SrInGa$_3$ (No. 63) was studied in r2SCAN, where its mean Bader basin volume (Sr) equals 19.9 Å³, its mean Bader basin volume (In) equals 26.3 Å³ and its mean Bader basin volume (Ga) equals 24.1 Å³.

Within r2SCAN+rVV10, Ag$_2$SnSiTe$_4$ (No. 42) is found to have a mean electron effective mass of 0.22 m_e.

Ba$_2$RuPtGa$_6$ (No. 166) was studied in r2SCAN, where its bulk modulus equals 78 GPa.

Within r2SCAN, Co2NbSn (Fm-3m) is found to have a colour CIELAB (L*) of 81, a colour CIELAB (a*) of -4, a colour CIELAB (b*) of 1 and a colour CIELAB (C*) of 4.

Within r2SCAN, YPdAl$_4$ (No. 63) is found to have a unscreened plasma energy of free electrons of 4.32 eV, a least unscreened plasma energy over polarisations of 2.92 eV, a lowest plasmon of 15.39 eV, a plasmonic quality −ε1/ε2 at 633 nm of 0.09, a sunlight absorbed by an opaque piece of 38 % and a daylight through a 10 nm film of 17 %.

Sr(PF6)F (P-1) was studied in r2SCAN, where its electrons per atom (filled shells, P 3p) equals 0.8, its band centre from the valence band top (filled shells, P 3p) equals -6.29 eV, its electrons per atom (filled shells, F 2p) equals 5.6 and its band centre from the valence band top (filled shells, F 2p) equals -2.70 eV.

La4CuGa (P21/m) was studied in r2SCAN, where its states at the Fermi level per eV per atom of its element (La 5d) equals 0.92, its states at the Fermi level per eV per atom of its element (La 4f) equals 0.11, its states at the Fermi level per eV per atom of its element (Cu 3d) equals 0.088, its states at the Fermi level per eV per atom of its element (Ga 4s) equals 0.027 and its states at the Fermi level per eV per atom of its element (Ga 4p) equals 0.41.

Within r2SCAN, La$_3$Y$_2$Mg$_3$ (No. 71) is found to have a states at the Fermi level of 1.19 per eV per atom.